Simulation summary

Crystal & Space group & Theory & Result \\
\hline
KYV2O7 & P4/mmm & PBE+U & highest spin magnetic moment among all atomic sites 0.000 Bohr magnetons \\
RbCuMnTe2 & I-4m2 & PBEsol+SOC & highest spin magnetic moment among all atomic sites 4.119 Bohr magnetons; magnitude of the largest atomic orbital magnetic moment 0.034 Bohr magnetons \\